Simulation summary

formula; space group; case; theory; remark; result
Ga4P2AsSb; Cm; -; PET-OMAD-S (machine-learned potential); -; lowest optical phonon frequency at Γ (imaginary shown as negative) 52.99 cm-1
monoclinic Hf4CN; P2/c; -; PBE; -; average nearest-neighbor distance at the 3-coordinate Hf site 2.255 Å
h-boron nitride; P63/mmc; +2% [11-20] uniaxial strain; rev-vdW-DF2; -; avg. transverse strain ε_T -0.172 %
orthorhombic NbVN2; Pmm2; -; PBE; -; D(E) averaged from about 0.4 eV below to about 0.4 eV above E_F 0.186 states/eV per atom
rhombohedral LuYAl2O6; R32; +2% biaxial strain parallel to (0001); HSE06@PBE; -; computed E_g^dir 6.676 eV
PdNiGe; Pmn21; -; PBEsol; -; D(E) averaged from about 0.4 eV below to about 0.4 eV above E_F 0.389 states/eV per atom
orthorhombic LaVBi3; Pbcm; -; PBE; -; magnetic moment per atom 0.00 Bohr magnetons per atom
cubic Si4Ge3C; P-43m; +2% biaxial strain parallel to (111); GFN1-xTB (tight binding); -; "D(E) averaged from about 0.2 eV below to about 0.2 eV above E_F 0.126 states/eV per atom; energy relative to the unstrained structure 9.140 meV/atom; mean in-plane stress (negative in compression) 3.669 GPa"
antiperovskite Cr3PtN; -; +3.6% biaxial strain parallel to (111); PBE; -; magnetic moment per atom 0.45 Bohr magnetons per atom
hexagonal Ni2Sn; P63/mmc; -; r2SCAN; -; atomic volume 13.6 Å^3/atom
CdZnSeTe; R3m; -3.6% biaxial strain in the (10-10) plane; Stillinger-Weber (force field); -; atomic volume 26.9 Å^3/atom
PtCoNi6; P4/mmm; -; PBEsol; -; atomic volume 11.0 Å^3/atom
CdZn4S5; R3m; -2.4% biaxial strain in the (10-10) plane; PBE; -; atomic volume 20.5 Å^3/atom
monoclinic MgCdZn2O4; C2; chemically ordered, C2; PBE; doubtful: it relaxed to a cell whose proportions differ from the given one's by over 8%; m_e* 0.20 m₀
rhombohedral In3Al2As5; R3m; +2% biaxial strain parallel to (0001); PBEsol; -; atomic volume 26.7 Å^3/atom
orthorhombic Sr6SiGeO2; Pmma; +1.6% biaxial strain parallel to (001); PBE; -; atomic volume 26.9 Å^3/atom